## RuCuAl₂ (space group Cmme), [010]–[001] shear strain: +3%
PBE results
average nearest-neighbor distance ⟨dNN⟩: 2.557 angstrom
distance from ruthenium to the closest atom in its first coordination shell: 2.568 angstrom
maximum first-shell bond length around ruthenium: 3.190 angstrom

## YGa₂Al₃N₆ (space group P3m1)
RPBE results
hole effective mass mh* harmonically averaged over directions: 0.866 m₀

## D03 Fe3Ga (space group Fm-3m), on the lattice of Fe3Si
PBE results
remark: without LO-TO splitting
maximum zone-center phonon frequency (no LO-TO splitting): 310 cm-1

## hafnium silicate (space group P6₃mc)
MACE-MPA-0+D3(BJ) (machine-learned potential) results
heat of formation: -3.1 eV/atom
experiment: HfSiO4 (hafnon (zircon structure), I41/amd): formation enthalpy -2050.6 kJ/mol (298 K, drop solution calorimetry)

## In₂Ga₃PSb₄ (space group R3m)
rSCAN results
electronic density of states near the Fermi level (within about 0.2 eV): 0.054 states/eV per atom

## Hf2Zr2C3N (space group R3m)
LDA (VWN) results
electronic density of states near the Fermi level (within about 0.2 eV): 0.163 states/eV per atom

## BaSr₂V₃O₉ (space group C222₁)
r²SCAN results
total magnetic moment per atom: 0.2 μ_B/atom

## Mo₂S₃Se, freestanding sheet
LDA results
theoretical min. direct gap: 1.704 eV